isolated HfO₂(111) slab of 5 cation planes constructed from the rhombohedral R3 phase, indexed on a 5.1 × 5.1 × 5.1 Å cell, with 2 × (O replaced by 2 F) on each face per 44 Å² cell, faces named by its polarization as cut by r2SCAN+rVV10 (remark: not checked against measurements) -> polymorph energy of the bulk from which the slab was cut, measured from the monoclinic (P21/c) bulk 189.1 meV per cation